Calculated properties

## Sr2NiRh3 (R-3m)
r2SCAN results
average nickel spin moment with its induced spin polarisation included: 1.47 μ_B